* Y in place of Hf paired with a vacancy of O at the 180° domain wall on (010) in polar orthorhombic (Pca21) HfO2, with the tetragonal pattern kept and the polar layers in register, charge +1, defect at (0, 0, 0) and (-0.25, -0.25, 0.25) of the non-polar parent's cell, 3-fold O site, one defect per 53 Å² of wall: r²SCAN+rVV10 distance from Y to its nearest bonded neighbor at the lowest-energy domain-wall site 2.18 angstrom, Y Bader charge at the energetically favoured wall site 2.24 e, distance from Y to its nearest bonded neighbor in the preferred domain 2.17 angstrom, Bader charge of Y in its preferred domain 2.22 e